Simulation summary

[HSE06 on r²SCAN geometries] low-density amorphous InGaZnO4 (5.53 g/cm³), In atom (bonded to 5 O at 2.09 to 2.24 Å), quenched, defect-free, sample ID 2 (remark: such values missed their lab check, which had only other elements; a learned potential made the glass): ¹¹⁵In nuclear quadrupole coupling constant (C_Q) = -224 MHz
[ωB97M-V without VV10//ωB97X-D3(BJ)] gaseous InCl2(NEt2), name: dichloro(diethylamido)indium (remark: not checked against measurements): average static electronic dipole polarizability = 18.2 Å³
[r²SCAN+rVV10] Sr-alloyed rock-salt MgO containing 8 Sr in place of Mg per 16 formula units, P1, one SQS, σ_ij = 0 (remark: not checked against measurements): effective co-ordination number of magnesium = 4.2, maximum displacement of magnesium atoms from their ideal sites = 0.76 Å, maximum displacement of oxygen atoms from their ideal sites = 1.07 Å
[ωB97M(2)//PBE0-D3(BJ)] gas-phase reaction Ti(C5Me5)(OMe)3 + H2 → Ti(C5Me5)H(OMe)2 + MeOH (remark: not checked against measurements): ΔH(298 K) of reaction = 119.8 kJ mol⁻¹
[r2SCAN] V_O near the a-Al2O3/a-InGa3Zn2O8 interface, site in the amorphous Al2O3 film, 1.2 Å off interface 2, CN = 3 (Al) (remark: one site in one model; shallow levels aren't counted; a nearby site is lower; a lower state of another sort isn't counted; a lower structure may be missing): stable defect charge from VBM to CBM of amorphous InGa3Zn2O8 = 2 e
[RPBE ΔSCF on r²SCAN+rVV10 geometries] adsorbate-free Rh (111) facet, Cl atom (bonded to Ta, and to Rh of the surface; one of 2 alike) of intact adsorbed TaCl5, adsorbed at a surface density of 1.01 × 10¹⁴ per cm² (remark: not checked against measurements): Cl 2p3/2 XPS chemical shift from Cl in the 2.32 Å Cl–Ta bond of gas-phase TaCl5 (work function of the adsorbate-free surface added) = -1.67 eV
[r2SCAN] α-aluminium oxide, Sn_Al, charge +1, atom: O with 3 Al at 1.85 to 2.02 Å and 1 Sn at 1.97 Å, 2.0 Å from the defect: QTAIM atomic charge of O in the ground state = -1.53 e, defect-induced change in the Bader charge on oxygen = 0.14 e
[LDA] wurtzite AlN with Zn on 8.33% of the cation sites and Ti on 8.33% of the cation sites, (0001) film at +1% biaxial strain, one quasi-random Al40Zn4Ti4N48 cell, single domain (remark: not checked against measurements): e33 = 2.19 C/m², e31 = -0.61 C/m², e15 = -0.24 C/m², effective piezoelectric stress coefficient e31,f of a clamped film = -1.53 C/m²
[B2GP-PLYP-D3(BJ)//ωB97X-D3(BJ)] gas-phase electron-impact dissociative ionization e + MoO2Cl2 → MoO2Cl⁺ + Cl + 2e (remark: not checked against measurements): minimum energy thermochemically required for the reaction at 0 K = 13.42 eV
[optB88-vdW//rev-vdW-DF2] Ti(N(CH3)2)3Cp(NH) adsorbed on N/Ti-terminated TiN(100) (remark: the same calculation in rev-vdW-DF2 missed its lab check): ΔE_form (ref. Ti(s), CH4(g), NH3(g), H2(g)) = 7.31 eV
[HSE06] HZO (HfZrO4) [#7], V_Zr, total magnetization (μB): 0 for q = -2, 1 for q = -3, metastable minimum for q = -3 (remark: one charge is never the lowest (negative U)): ΔQ (-2/-3) = 5.62 amu^½ Å, largest shift in atomic position between the relaxed -2 and -3 charge states = 1.07 Å
[DD-PBE0 on HSE06 geometries] wurtzite gallium(III) nitride [#186], (Al_Ga–N_i) defect complex, charge +1, spin 1, about Cs symmetry, nucleus: Ga with 4 N at 1.92 to 1.95 Å, 5.44 Å from the atom with the most spin, mean of 2 alike: ⁶⁹Ga quadrupole coupling constant = -6.69 MHz, Voronoi spin population of the atom = 0.003 electrons
[LAK on r²SCAN geometries] P-4m2 Si3Ge with 2.5×10²⁰ Ga atoms/cm³ occupying 2.08% of the Ge positions, non-SOC calculation, ordered alloy host at its undoped r2SCAN lattice constants, periodic neutral impurity array (remark: not checked against measurements): VBM position above E_F in the charged, jellium-compensated undoped cell with the same hole count = 0.143 eV
[RPBE on rescaled r²SCAN geometries] tantalum metal (Ta) [#229], O_i, in equilibrium with O2 at 1 bar, compound phases excluded (remark: the same calculation in r2SCAN missed its lab check on heats of solution; beyond the dilute limit, so only a formal value): log10 of the oxygen solubility (atoms per host atom) at 100 °C = 39.8, log10 of the oxygen solubility (atoms per host atom) at 400 °C = 20.2, log10 of the oxygen solubility (atoms per host atom) at 800 °C = 11.2
[HSE06+rVV10 on r²SCAN+rVV10 geometries] one Re atom on suspended single-layer 1H-WSe2 containing one W vacancy (remark: the same calculation in r2SCAN+rVV10 missed its lab check; a second code binds it more weakly): E_bind at the most favourable binding site, free-atom reference, positive when bound = 12.36 eV
[CCSD(T)//ωB97X-D3(BJ)] dipolar dissociation (DD) channel e⁻ + Nb(NH2)4 → [NH2]⁻ + [Nb(NH2)3]⁺ + e⁻ (gas phase) (remark: not checked against measurements): minimum energy thermochemically required for the reaction at 0 K = 9.00 eV
[harmonic transition-state theory on rev-vdW-DF2] the reaction Ir(EtCp)(chd)* → Ir(chd)* + (EtCp)* on Ir(111), chd: 1,3-cyclohexadiene (remark: this method missed its lab check on barriers; DFT didn't follow the whole path; the saddle is mainly another motion than the bond's breaking): 200 °C forward rate constant, log10(k/s⁻¹) = 9.3, 300 °C forward rate constant, log10(k/s⁻¹) = 9.9, 400 °C forward rate constant, log10(k/s⁻¹) = 10.4, log10 k_b (s⁻¹ per site, unit coverages) at 300 °C = -15.7, log10 of the reactive uptake coefficient per gas-surface collision at T = 300 °C = 0.0
[scalar-relativistic r²SCAN] pair of neutral Se and Hf atoms in vacuum, lowest electronic state found, head-on collision, vs. center-of-mass energy (remark: not checked against measurements): internuclear separation at closest approach for E = 1000 eV = 0.670 Å, internuclear separation at closest approach for E = 3000 eV = 0.4943 Å
[PBE0-D3(BJ)//ωB97X-D3(BJ)] gaseous TiF2, name: titanium difluoride: ionisation energy (vertical) = 8.13 eV
[rev-vdW-DF2] cyclo[CH(O)CHCHCHCHCHCHCH]* → cyclo[C(O)CHCHCHCHCHCHCH]* + H* on Cu(111) (remark: not checked against measurements): reaction energy relative to isolated adsorbed species, without coadsorbate interactions = -0.54 eV
[r²SCAN on r²SCAN+rVV10 geometries] clean Si-Co-Si trilayer-terminated CoSi2(111), surface Si atom (bonded to 3 Co and 3 Si; level with the surface's top heavy atom; one of 9 alike): atoms-in-molecules (AIM) charge on Si in the ground state = 0.45 e, Bader atomic charge q(Si) in the core-hole final state, hole charge counted = -0.36 e
[r²SCAN-D4//ωB97X-D3(BJ)] polar dissociation of an isolated TaCl2I molecule to TaCl2⁺ and I⁻ by electron impact (remark: not checked against measurements; a ground state's spin is unsure): minimum energy thermochemically required for the reaction at 0 K = 8.07 eV
[HSE06 on r²SCAN geometries] amorphous In-Ga-Zn-O (In:Ga:Zn = 3:2:1), In atom (neighbours O at 2.16, 2.21, 2.23, 2.24 and 2.37 Å; H at 1.87 Å; nearest metal Ga at 3.12 Å; 1.87 Å from the defect) at interstitial H (charge -1; as H on metal; nearest metals In at 1.9 Å, In at 2.0 Å, Ga at 2.8 Å, Ga at 3.0 Å and In at 3.5 Å) (remark: such values missed their lab check, which had only other elements; a learned potential made the glass; the structure isn't a minimum in HSE06; usually not the lowest form at this charge): ¹¹⁵In nuclear quadrupole coupling constant (C_Q) = 215 MHz, quadrupole asymmetry parameter η = 0.84
[LDA] monoclinic Hf0.5Zr0.5O2 (P21/c) alloyed with Ge at 18.8% of the metal sites, fully relaxed, single Hf13Zr13Ge6O64 SQS (remark: not checked against measurements): mean optical dielectric constant = 5.04
[optB88-vdW//rev-vdW-DF2] surface step WCl5* + H* → WCl4* + HCl* on the (110) face of tungsten (remark: this method puts whole depositions too far uphill): reaction energy relative to isolated adsorbed species, without coadsorbate interactions = 1.48 eV
[HSE06 ΔSCF on r²SCAN+rVV10 geometries] clean Si(100)-p(2×2) surface with asymmetric dimers, C atom (bonded to 3 H and O) of intact adsorbed SiMe3(OMe), adsorbed at a surface density of 0.85 × 10¹⁴ per cm² (remark: not checked against measurements; at best metastable, as a reacted form is lower; less sure, as electrons probably drifted into a level that the hole pulls down): core-level C 1s binding-energy shift (relative to C bonded to 3 H and O in gaseous SiMe3(OMe)) = -0.09 eV
[ωB97M-V//PBE0-D3(BJ)] the gas-phase reaction Ga(OEt) → Ga(OH) + C2H4 (remark: not checked against measurements): one-step enthalpic barrier at 298 K = 265.7 kJ mol⁻¹, single-step barrier height in Gibbs free energy at 298 K and 1 bar = 265 kJ mol⁻¹, single-step barrier height in Gibbs free energy at 500 K and 1 bar = 264 kJ mol⁻¹, single-step barrier height in Gibbs free energy at 700 K and 1 bar = 262 kJ mol⁻¹
[ωB97M-V/C-PCM//B3LYP-D4 with no outer waters and a literature proton hydration energy] acid dissociation [Cu(NO3)(H2O)5]⁺(aq) ⇌ [Cu(NO3)(OH)(H2O)3](aq) + H2O + H⁺(aq), ligand, in any protonation state: nitrate (remark: the same calculation in ωB97M-V/SMD missed its lab check): acidity constant pK_a at 25 °C = 3.1
[ωB97X-D3(BJ)] gaseous O3⁺, doublet, much stretched, cation of: ozone (remark: DFT may falsely share the charge between the ion's pieces): lowest Hirshfeld partial charge on any O atom = 0.30 e, maximum Hirshfeld partial charge among the O atoms = 0.37 e, minimum stockholder (Hirshfeld) spin population at an individual O atom = -0.79, highest Hirshfeld spin population among the oxygen atoms = 2.3
[ωB97M(2)//PBE0-D3(BJ)] the gas-phase reaction GaEt → GaH + C2H4 (remark: the same calculation in ωB97M-V missed its lab check; the saddle lies below the separated products): one-step enthalpic barrier at 298 K = 98.9 kJ mol⁻¹
[r2SCAN] amorphous In-Ga-Zn-O (In:Ga:Zn = 10:1:1), In atom (bonded to 4 O and 2 H; to 5 O without the defect; 1.88 Å from the defect) at an O vacancy holding two H (charge 0; as two H on metals; the missing O was bonded to 4 In; nearest metals In at 2.1 Å, In at 2.2 Å, In at 2.3 Å, In at 2.3 Å and In at 3.4 Å) (remark: such values missed their lab check, which had only other elements; a learned potential made the glass): ¹¹⁵In nuclear quadrupole coupling constant (C_Q) = -133 MHz, quadrupole asymmetry parameter η = 0.89
[r²SCAN on r²SCAN+rVV10 geometries] α-cristobalite SiO2(101) with 4.9 Q³ silanols/nm², C atom (in C10H26HfN3; bonded to 2 H, N and C; one of 5 alike) of the adsorbed product of the step O-Hf(NEt2)3* → O-Hf(NHEt)(NEt2)2* + CH2=CH2 (earlier: Hf(NEt2)4 binds at O-H and loses NEt2 as HNEt2), adsorbed at a surface density of 0.61 × 10¹⁴ per cm² (remark: the product may have lower forms): atoms-in-molecules (AIM) charge on C in the ground state = 0.43 e, Bader atomic charge q(C) in the core-hole final state, hole charge counted = -0.73 e, adsorbate's uptake of Bader electrons in response to core ionisation (overstates the charge transfer) = 0.09, difference between the highest and lowest initial-state C 1s shifts of like atoms = 0.42 eV